Calculated properties

| Compound | Case | Method | Remark | Stable charge with the Fermi level at the VBM of amorphous In2O3 [e] | Stable charge with the Fermi level at the CBM of amorphous In2O3 [e] |
|---|---|---|---|---|---|
| N on O's site near the interface of amorphous HfO2 on amorphous In2O3 | 2.3 Å into the amorphous In2O3 from interface 1 | r²SCAN | one site in one model; shallow levels aren't counted; includes a wider rearrangement of the stack; its depth differs with its charge | 7 | 2 |